Simulation summary

CCSD(T)//ωB97X-D3(BJ) run on YH(NH₂) + H channel of gas-phase YH₂(NH₂) dissociation (remark: not checked against measurements) finished: BDE at 0 K = 3.08 eV
CCSD(T)//ωB97X-D3(BJ) run on gas-phase dissociation Si(NH2)(OMe) → Si(NH2) + OCH3 (remark: not checked against measurements) finished: BDE at 0 K = 4.65 eV
LAK on r2SCAN geometries run on non-crystalline In–Ga–Zn oxide with [In]:[Ga]:[Zn] = 1:4:1, O atom (bonded to 1 In, 1 Ga and 1 Zn; 2.76 Å from the defect) at an O vacancy holding two H (charge +2; as one H on metal and a hydroxyl; the missing O was bonded to 3 Ga; nearest metals Ga at 1.8 Å, Ga at 2.4 Å, Ga at 2.8 Å, Ga at 2.9 Å and Ga at 3.1 Å) (remark: such values missed their lab check; a learned potential made the glass) finished: oxygen-17 quadrupolar coupling C_Q = 5.28 MHz
r2SCAN run on S-doped Σ9 (221)[11̄0] symmetric tilt grain boundary in fcc Cu, solute coverage 1.3 atoms/nm² (remark: this method missed its lab check) finished: minimum segregation energy over all sites, relative to the most stable bulk Cu site (negative if bound) = -0.75 eV
scalar-relativistic ωB97M-V run on isolated neutral Zn–Au atom pair, head-on impact, CM-frame energies, lowest electronic state obtained (remark: not checked against measurements) finished: minimum internuclear distance at a collision energy of 1000 eV = 0.667 Å, minimum internuclear distance at a collision energy of 3000 eV = 0.4925 Å
PBEsol on r2SCAN+rVV10 geometries run on isolated AlN(0001) slab of 4 cation planes built from the P6_3mc wurtzite phase, 2×2 in-plane cell, positive termination decorated with F⁻ and negative termination with H⁺, 3 of each per 33 Å² (remark: not checked against measurements) finished: surface energy per unit area (mean of both faces, relative to the crystal and free HF at 0 K) = -0.04 J/m^2, excess energy over bulk wurtzite (space group P63mc) and isolated HF at 0 K = -10.3 meV per cation
r2SCAN run on Ir (space group Fm-3m), Os on Ir's site at the coherent twin boundary on (111) (remark: not checked against measurements) finished: E_seg at the site nearest the fault plane, negative for binding = -0.040 eV
transition-state theory on r2SCAN+rVV10 run on amorphous TiO₂ with 4.1 OH/nm², reaction O-H* + Ti(NMe2)4 → O-Ti(NMe2)3* + HNMe2 (Ti(NMe2)4 = tetrakis(dimethylamido)titanium) at a full inhibitor layer of aniline (bound by aniline + OH* → C6H6N* + H2O; 2.7 per nm²), 1.46 nm² periodic slab, gas held at 10 Pa (remark: not checked against measurements; one patch of a glass that a learned potential made; the top may be a constrained point on the way into the layer; with estimated vibrations) finished: Arrhenius Ea of the reaction from the adsorbed state at 250 °C = 0.36 eV, log10(A / s⁻¹) for the reaction from the adsorbed state at 250 °C = 8.1, log10 of the surface reaction rate constant relative to the adsorbed state, k in s⁻¹, T = 250 °C = 4.6, decadic logarithm of the reaction probability per incident molecule at 250 °C = -4.4